Computed values

- Si dangling-bond center (•Si≡N3) with its Si replaced by Al near the interface between SiO2 and the underlying Si3N4, within non-crystalline Si3N4, 2.0 Å from interface no. 1: HISS (remark: one site in one model; includes a wider rearrangement of the stack; the same calculation in HSE06 missed its lab check) (+2/0) charge transition level above the VBM of amorphous Si3N4 1.07 eV